| crystal | space group | theory | result |
|---|---|---|---|
| Sc₅Se₅S₂ | C2/m, no. 12 | r²SCAN | EFG tensor eigenvalue Vzz for S -1.45 ×10²¹ V/m²; EFG asymmetry parameter η at the S site 0.85; abs(CQ) for S 2.43 MHz; S NQR frequency ν_NQR (highest line) 1.35 MHz |
| C₁₁H₁₃N₅O₆ | P1̄, no. 2 | r2SCAN+rVV10 | heat of formation -0.2 eV atom⁻¹ |